Calculated properties

Co(CH2CHCH2)(ads) → Co(CH2CHCH)(ads) + H(ads) on CoSi2(110) with mixed Co/Si termination was studied in r2SCAN+rVV10//rev-vdW-DF2 (remark: this method puts whole depositions too far uphill), where its reaction energy at infinite separation of the adsorbed species equals -0.01 eV.
Within DD-r2SCAN, N on Si's site next to Se on Si's site in diamond cubic Si (Fd-3m) (in its lowest form at each charge) is found to have a lowest eigenvalue of the elastic dipole tensor in charge state +1, with the Fermi level at the VBM (positive for lattice expansion) of -18.1 eV, a middle of the three eigenvalues of the elastic dipole P, charge state q = +1, Fermi level pinned at the VBM, P > 0 for expansion of -18.1 eV and a largest principal value of the elastic dipole tensor in charge state +1 with the Fermi level at the VBM (positive for lattice expansion) of 5.9 eV.
the AlCl2(H2O)-NHAl(OH)2(H2O) + H2O2(aq) Al-N bond-cleavage step without O-O scission, on a cluster model of AlN (pathway with the entering group first bound to the metal, at 1 M etchant with 3 more explicit waters) was studied in ωB97M-V/C-PCM//B3LYP-D4 (remark: this method missed its lab check; the metal has fewer neighbors than in many solids, so may react far more easily than its film; the metal may hold too few waters; ωB97M-V's barriers on metals are below measured ones; forms with a further bridge, which can be much lower, were left out), where its Gibbs free energy of activation ΔG‡ at 25 °C for the greatest climb from the reactants or any previously reached minimum equals 75.2 kJ mol⁻¹ and its decadic logarithm of the Eyring–Polanyi rate per bond in s⁻¹ at 25 °C with etchant at 1 mol dm⁻³ equals -0.4.
an anti-aligned CdCl2-on-GaSe bilayer in the AbbA CbA registry (bottom-up stacking notation, uppercase anions, strained into a commensurate 1×1 cell) was studied in HSE06 on r2SCAN+rVV10 geometries (remark: not checked against measurements), where its E_VBM − E_vac (top-side vacuum, k at 0.21 of Γ→K) equals -6.208 eV, its layer-projected weight of the valence band maximum (VBM) on layer 1 from the bottom equals 97 %, its layer-projected weight of the valence band maximum (VBM) on layer 2 from the bottom equals 3 %, its CBM at Γ vs. vacuum (top surface) equals -3.568 eV, its fraction of the CBM state localized on layer 1 from the bottom equals 57 % and its fraction of the CBM state localized on layer 2 from the bottom equals 43 %.
Within TASK on r2SCAN geometries, BP (space group F-43m) doped with Mg to 1.3×10²¹ cm⁻³ (3.12% substitution of B) (without spin-orbit coupling, periodic arrangement of neutral dopant atoms, undoped bulk r2SCAN cell dimensions) (remark: the same calculation in HSE06 missed its lab check) is found to have a plasma effective mass of holes (undoped host, rigid bands, same carrier density) of 0.374 m0 and a rigid-band unscreened plasma energy of the pristine host at equal hole density of 2.22 eV.
An In atom (with a share of the trapped electrons; neighbours O at 2.13, 2.23, 2.25 and 2.27 Å; nearest metal Zn at 2.78 Å; 1.54 Å from the defect) at an O vacancy with one H 2.2 Å away (charge -1; as H on metal; the missing O was bonded to 2 In and 2 Ga; the metals nearest to the vacant site are In at 1.5 Å, Zn at 1.7 Å, In at 2.3 Å, Ga at 2.8 Å and Ga at 3.7 Å) in amorphous In-Ga-Zn oxide (In:Ga:Zn = 4:2:3) was studied in r2SCAN (remark: such values missed their lab check, which had only other elements; a learned potential made the glass; metals trap two of the electrons, and in HSE06 such forms are almost never as stable as charge +1), where its C_Q(¹¹⁵In) equals 243 MHz and its asymmetry parameter η of the electric field gradient tensor equals 0.15.
the ligand-exchange pathway from SnH2Cl2 + AlH3 to SnH3Cl + AlH2Cl in the gas phase was studied in PBE0-D3(BJ)//ωB97X-D3(BJ) (remark: not checked against measurements), where its ΔH_rxn at 298 K equals -79.2 kJ mol⁻¹.
c-BN:Si (F-43m) with Si_B on 1.56% of B sites, 1.3×10²¹ cm⁻³ (without spin-orbit coupling, periodic arrangement of neutral dopant atoms, undoped bulk r2SCAN cell dimensions) was studied in HSE06 on r2SCAN geometries (remark: not checked against measurements), where its Fermi level referenced to the CBM in the charged, jellium-compensated undoped cell with as many conduction electrons equals 0.505 eV.